First-principles data

formula, space group, method, hole effective mass mh* harmonically averaged over directions [m_0], Γ-point frequency of the computational cell's topmost phonon branch [1/cm]
HgZn3SeS3, Pmm2, r2SCAN, 0.321, 323.1